{"formula": "PbCuAsS4", "sg": "I-4", "case": "I-4 order with 33% unlike pairs", "xc": "PBEsol", "volume [Å³ per atom]": 22.2}
{"formula": "BaRhO6I", "sg": "#149", "case": "at 15 GPa", "xc": "r2SCAN", "remark": "doubtful: two programs disagree under PBEsol", "hole mass (harmonic mean over directions) [m_e]": 3.679}
{"formula": "YLuSc2O6", "sg": "#164", "xc": "LDA", "remark": "doubtful: it includes the strain energy of another functional's geometry", "energy of formation [eV per atom]": -3.91}
{"formula": "CaCu6As2", "sg": "#123", "case": "+2.25% shear strain between [110] and [001]", "xc": "r2SCAN", "remark": "doubtful: the k-mesh, or the interpolation on it, may be too coarse", "shortest distance from As to its first shell of neighbours [Å]": 2.395, "longest distance from As to its first shell of neighbours [Å]": 2.404}
{"formula": "HgMgSe2", "sg": "#59", "xc": "rev-vdW-DF2", "theoretical band gap [eV]": 0.00}
{"formula": "Cu2MoSe4", "sg": "I-42m", "xc": "rev-vdW-DF2", "lowest optical phonon at the zone centre (negative if imaginary) [cm⁻¹]": 73.62}
{"formula": "W4VB6", "sg": "#65", "xc": "r2SCAN", "energy of formation [eV per atom]": -0.46}
{"formula": "CoFe2Zn", "sg": "#99", "xc": "PBEsol", "remark": "without LO-TO splitting", "top optical phonon [cm⁻¹]": 291}
{"formula": "Hg2Zn5S7", "sg": "#119", "case": "-3% biaxial strain in the (001) plane, other dimensions held", "xc": "HSE06", "theoretical smallest direct gap [eV]": 1.838, "hole mass (harmonic mean over directions) [m_e]": 0.495, "energy relative to the unstrained cell [meV/atom]": 19.27, "mean in-plane stress, positive in tension [GPa]": -5.099}
{"formula": "BaPbRhGe2", "sg": "I4mm", "xc": "SevenNet-l3i5 (machine-learned potential)", "remark": "without LO-TO splitting", "top optical phonon [cm⁻¹]": 191}
{"formula": "Zr2Ta3Cr", "sg": "#166", "xc": "WC", "density of states within about 0.2 eV of the Fermi level [states/eV per atom]": 1.535}
{"formula": "r-BN", "sg": "R3m", "case": "at 3 GPa", "xc": "rVV10", "mean electron mass [electron masses]": 0.49}
{"formula": "CdHfN2", "sg": "#141", "case": "on the lattice of ZnHfN2", "xc": "HSE06", "theoretical smallest direct gap [eV]": 3.444, "median energy of the optical transitions [eV]": 7.028}
{"formula": "rock salt CaO", "sg": "#225", "xc": "optPBE-vdW", "shear modulus (Hill average) [GPa]": 76.40, "Young's modulus (Hill average) [GPa]": 185.4, "elastic constant C11 [GPa]": 213.9, "elastic constant C12 [GPa]": 54.98, "elastic constant C44 [GPa]": 74.40, "observed": "shear modulus 81.2 GPa (lime, 298 K), Young's modulus 181 GPa (polycrystal, 273 K), C11 221.89 GPa (rock salt, 298 K, sound velocities), C12 59 GPa (NaCl type, single crystal, 298 K, adiabatic), C44 80.32 GPa (rock salt, 298 K, sound velocities)"}
{"formula": "Mg6S5Te", "sg": "#5", "xc": "PBEsol", "energy of formation [eV per atom]": -1.30}
{"formula": "CaCoNi2Ga4", "sg": "R-3m", "xc": "r2SCAN", "volume [Å³ per atom]": 15.6}
{"formula": "BaCaZnP2", "sg": "#36", "xc": "PBEsol+D3", "mean electron mass [electron masses]": 0.32}
{"formula": "V3Cr3Ge2", "sg": "#155", "case": "+0.8% biaxial strain in the (0001) plane", "xc": "PET-OMat-S (machine-learned potential)", "energy relative to the unstrained cell [meV/atom]": 1.863, "mean in-plane stress, positive in tension [GPa]": 2.904}
{"formula": "VRuCoCd", "sg": "#99", "xc": "HSE06", "theoretical band gap [eV]": 0.00}
{"formula": "TiPd2", "sg": "I4/mmm", "case": "+1.5% uniaxial strain along [100]", "xc": "r2SCAN", "lattice constant c [Å]": 8.733, "density [g/cm³]": 9.476, "mean distance to the nearest neighbour [Å]": 2.666, "shortest distance from Pd to its first shell of neighbours [Å]": 2.666, "longest distance from Pd to its first shell of neighbours [Å]": 3.297, "mean transverse strain [%]": -0.909, "observed": "unstrained TiPd2 (MoSi2 type, I4/mmm): a = 3.24, c = 8.48 Å"}
{"formula": "ZrIn6", "sg": "#225", "xc": "PET-MAD-S 1.6 (machine-learned potential)", "shear modulus (Hill average) [GPa]": 23.03, "Young's modulus (Hill average) [GPa]": 59.91, "elastic constant C11 [GPa]": 78.81, "elastic constant C12 [GPa]": 35.72, "elastic constant C44 [GPa]": 24.08, "Poisson's ratio (Hill average)": 0.301}
{"formula": "HfSn2", "sg": "#63", "xc": "r2SCAN", "longest distance from Hf to its first shell of neighbours [Å]": 3.368}
{"formula": "Fe4Sb4Se3S", "sg": "#1", "xc": "PET-OMAD-S (machine-learned potential)", "volume [Å³ per atom]": 17.1}
{"formula": "Cr3Fe7Ni2Pd2", "sg": "P4mm", "xc": "PBEsol", "remark": "doubtful", "volume [Å³ per atom]": 11.4}